formula & space group & system & method & remark & result \\
\hline
monoclinic PdAu₄In & C2/m & neutral In vacancy, 36-atom cell & r²SCAN & - & average outward displacement of the defect's nearest neighbors -0.053 Å; largest displacement magnitude among host-lattice atoms 0.096 Å \\
monoclinic Ga₄Se₃Te₃ & Cm & - & PET-OMAD-S (machine-learned potential) & - & GH 18.73 GPa; E_VRH 45.63 GPa; ν_VRH 0.218; polycrystalline longitudinal elastic wave velocity vl 3.102 km s⁻¹; polycrystalline shear wave velocity 1.862 km s⁻¹; Debye characteristic temperature from elastic data 202.9 K \\
tetragonal MgSc₂Al₉ & P4/mmm & neutral Al-on-Mg antisite, 48-atom cell, from the pure elements & HSE06 & doubtful: it includes the strain energy of another functional's geometry & defect formation energy 0.32 eV \\
trigonal Cd₂HgSe₂Te & P3m1 & (112̄0) surface, 8.8 Å film & vdW-DF3-opt1 & - & E_vac − E_VBM 5.51 eV \\
Ga7P4As3 & Cm & S substituting for As (site 2 of 3), 1 in 9 & HSE06 & - & calculated largest gap near EF 1.498 eV; calculated electronic gap between occupied and empty levels 0.000 eV \\
orthorhombic Ti₄NiC₂ & Cmcm & Al-for-Ni substitution, 1 in 6 & PBEsol & - & energy of substitution 0.63 eV \\
tetragonal CsKPdH₂ & I4mm & - & WC & - & directional harmonic mean hole mass ⟨1/mh*⟩⁻¹ 1.713 mₑ \\
tetragonal Ta₄RhCo & P4/mcc & - & PBEsol & - & volume 15.9 Å3/atom \\
tetragonal LaCu₂GaGe & I4mm & Zn-for-Ga substitution, 1 in 5 & HSE06 & - & electronic DOS in a window of about ±0.4 eV centered on the Fermi energy 0.316 states/eV per atom \\
monoclinic SnGe₆STe₆ & Cm & neutral O in an interstitial position, 42-atom cell, from the pure elements & r²SCAN & - & defect formation energy -0.74 eV \\
Al2Ga3N3As2 & C2 & - & AK13 & doubtful & directional harmonic mean hole mass ⟨1/mh*⟩⁻¹ 0.558 mₑ \\
La3ZnO & Imma & neutral La-on-Zn antisite, 30-atom cell, from the pure elements & PBEsol & - & defect formation energy 0.98 eV \\